First-principles data

GeSi3 (space group P-4m2), Ir on Si's site, an ordered alloy, on the 1c site with 4 Si neighbours at a mean 2.36 Å by HSE06 => shortest Ir–Si bond length, q = 0 2.31 Å, Δr(Ir) from the lattice site, q = 0 0.09 Å, shortest Ir–Si bond length, q = -1 2.28 Å, Δr(Ir) from the lattice site, q = -1 0.25 Å